ZnCd4S4Te [I-4] / MACE-MPA-0 (machine-learned potential) (remark: without LO-TO splitting) / highest zone-center phonon 266 cm⁻¹
CNb2Si [No. 31] / PET-OMat-S (machine-learned potential) (remark: without LO-TO splitting) / highest zone-center phonon 662 cm⁻¹
Heusler Co2MnSb, at a pressure of 6 GPa / DFT (LDA) (remark: without LO-TO splitting) / highest zone-center phonon 258 cm⁻¹
C4CrHfSi2 [No. 156], in the unit cell of HfTaSi2C4 / DFT-PBEsol (remark: without LO-TO splitting) / highest zone-center phonon 713 cm⁻¹
Al6NbTi [No. 123] / SevenNet-0 (machine-learned potential) (remark: without LO-TO splitting) / highest zone-center phonon 332 cm⁻¹
SSe3SnTi [No. 156] / r²SCAN+D3(BJ) (remark: without LO-TO splitting) / highest zone-center phonon 342 cm⁻¹
Ta3WCo2 [Fmm2], -0.75% biaxial strain in the (001) plane / EAM (force field) (remark: without LO-TO splitting) / highest zone-center phonon 324 cm⁻¹
CsKBiF6 [P3m1] / DFT-r2SCAN (remark: without LO-TO splitting) / highest zone-center phonon 469 cm⁻¹